Calculated properties

formula & symmetry & system & functional & remark & result \\
\hline
CaCO & - & (100) film, about 9 Å thick, with Ge for the outermost C & DFT (PBE) & - & average DOS within approximately ±0.2 eV of the Fermi level 0.476 states/eV per atom \\
Hf$_2$TiN$_3$(10$\bar{1}$0) surface & P$\bar{3}$m1, #164 & d$_{slab}$ = 8.1 Å & DFT (PBEsol) & - & average DOS within approximately ±0.2 eV of the Fermi level 0.464 states/eV per atom \\
VTaC$_2$(10$\bar{1}$0) surface & R$\bar{3}$m, #166 & d$_{slab}$ = 3.5 Å & rev-vdW-DF2 & - & average DOS within approximately ±0.2 eV of the Fermi level 0.582 states/eV per atom \\
BaCr$_2$As$_2$(101) surface & I4/mmm, #139 & d$_{slab}$ = 3.8 Å & DFT-LDA & not the ground state & average DOS within approximately ±0.2 eV of the Fermi level 0.519 states/eV per atom; spin polarization near E$_F$ -0.98 %; largest on-site spin moment 3.705 μ_B \\
TaNbC2 & P-3m1 & (10-10) surface, 16.2 Å film & r2SCAN+SOC & doubtful & average DOS within approximately ±0.2 eV of the Fermi level 0.402 states/eV per atom \\
AgCu$_2$Sn(001) surface & Cmcm, #63 & d$_{slab}$ = 11.0 Å & DFT (PBE) & - & average DOS within approximately ±0.2 eV of the Fermi level 0.348 states/eV per atom \\
Ti (titanium) & - & (10$\bar{1}$0) slab, ≈11 Å thick, Ti → Al substitution at the outermost Ti sites & WC & - & average DOS within approximately ±0.2 eV of the Fermi level 1.128 states/eV per atom \\
NbTiO4 & I-4m2 & (100) surface, 7.8 Å film & DFT (PBEsol) & doubtful & average DOS within approximately ±0.2 eV of the Fermi level 0.178 states/eV per atom \\
CaAgZn & C2/m & - & DFT (PBEsol) & - & average DOS within approximately ±0.2 eV of the Fermi level 0.556 states/eV per atom \\
Ru2Pt & Immm & (010) surface, 3.8 Å film & BLYP & - & average DOS within approximately ±0.2 eV of the Fermi level 1.818 states/eV per atom \\
MnAu$_4$(110) surface & I4/m, #87 & d$_{slab}$ = 13.7 Å & DFT-LDA & - & average DOS within approximately ±0.2 eV of the Fermi level 0.382 states/eV per atom; spin polarization near E$_F$ -26.82 %; largest on-site spin moment 3.839 μ_B \\
FeRu(110) surface & P4/mmm, #123 & d$_{slab}$ = 7.3 Å & DFT (PBEsol) & doubtful & average DOS within approximately ±0.2 eV of the Fermi level 1.556 states/eV per atom \\
SrAl$_4$(100) surface & I4/mmm, #139 & d$_{slab}$ = 6.6 Å & DFT (PBEsol) & doubtful & average DOS within approximately ±0.2 eV of the Fermi level 0.557 states/eV per atom \\
Zr$_2$VN$_3$(10$\bar{1}$0) surface & P$\bar{3}$m1, #164 & d$_{slab}$ = 10.9 Å & DFT-LDA & doubtful & average DOS within approximately ±0.2 eV of the Fermi level 0.470 states/eV per atom \\
W6Mo & C2/m & (110) surface, 13.0 Å film & DFT (PBEsol) & - & average DOS within approximately ±0.2 eV of the Fermi level 0.669 states/eV per atom \\
ScVTe10 & Amm2 & sheet, 2 layers & PBE+D3(BJ) & doubtful & average DOS within approximately ±0.2 eV of the Fermi level 0.439 states/eV per atom; spin polarization near E$_F$ 12.65 % \\
L12 AgPt$_3$(111) surface & - & d$_{slab}$ = 9.1 Å & RPBE & - & average DOS within approximately ±0.2 eV of the Fermi level 0.856 states/eV per atom \\
Mn$_2$CuSn(100) surface & Ama2, #40 & d$_{slab}$ = 8.6 Å & DFT-LDA & - & average DOS within approximately ±0.2 eV of the Fermi level 0.809 states/eV per atom; spin polarization near E$_F$ -20.42 %; largest on-site spin moment 3.749 μ_B \\
LiPt & P-6m2 & (11-20) surface, 5.5 Å film & DFT (PBEsol) & doubtful & average DOS within approximately ±0.2 eV of the Fermi level 0.293 states/eV per atom \\
ZrNbN$_2$ & P$\bar{6}$m2, #187 & - & DFT (PBEsol) & - & average DOS within approximately ±0.2 eV of the Fermi level 0.377 states/eV per atom; average electron speed at the Fermi level 4.338 10⁵ m/s \\
YNi$_2$Si$_2$(100) surface & I4/mmm, #139 & d$_{slab}$ = 7.9 Å & PW91 & - & average DOS within approximately ±0.2 eV of the Fermi level 0.685 states/eV per atom \\
VO$_2$ (vanadium dioxide) & - & (100) slab, ca. 9 Å thick & DFT (PBE) & - & average DOS within approximately ±0.2 eV of the Fermi level 0.406 states/eV per atom; spin polarization near E$_F$ 97.89 %; largest on-site spin moment 1.375 μ_B \\
hexagonal iron monotelluride(10$\bar{1}$0) surface & - & d$_{slab}$ = 3.6 Å & DFT (PBE) & - & average DOS within approximately ±0.2 eV of the Fermi level 0.976 states/eV per atom; spin polarization near E$_F$ -28.03 %; largest on-site spin moment 2.463 μ_B \\
alpha-Bi$_2$Pd(010) surface & C2/m, #12 & d$_{slab}$ = 6.4 Å & DFT (PBEsol) & - & average DOS within approximately ±0.2 eV of the Fermi level 0.558 states/eV per atom \\
ZrRuNiSi$_2$ & I$\bar{4}$m2, #119 & - & r2SCAN+rVV10 & - & average DOS within approximately ±0.2 eV of the Fermi level 0.442 states/eV per atom \\
CoAuPb$_4$(100) surface & I422, #97 & d$_{slab}$ = 13.8 Å & DFT-LDA & - & average DOS within approximately ±0.2 eV of the Fermi level 0.681 states/eV per atom \\
TiCuSb & P6$_3$/mmc, #194 & - & DFT (PBE) & - & average DOS within approximately ±0.2 eV of the Fermi level 1.198 states/eV per atom \\
TiNbC$_2$(110) surface & P4/mmm, #123 & d$_{slab}$ = 8.8 Å & r2SCAN meta-GGA & - & average DOS within approximately ±0.2 eV of the Fermi level 0.242 states/eV per atom \\
WAlN$_2$(11$\bar{2}$0) surface & P3m1, #156 & d$_{slab}$ = 4.5 Å & AM05 & - & average DOS within approximately ±0.2 eV of the Fermi level 0.250 states/eV per atom \\
B20 PtAl(110) surface & - & d$_{slab}$ = 6.9 Å & DFT (PBEsol) & - & average DOS within approximately ±0.2 eV of the Fermi level 0.460 states/eV per atom \\
LiTa$_2$S$_4$ & P$\bar{3}$m1, #164 & - & PBE+D3(BJ) & - & average DOS within approximately ±0.2 eV of the Fermi level 0.382 states/eV per atom \\
C11b Cr$_2$Al(110) surface & I4/mmm, #139 & d$_{slab}$ = 10.3 Å & DFT (PBEsol) & doubtful & average DOS within approximately ±0.2 eV of the Fermi level 0.835 states/eV per atom \\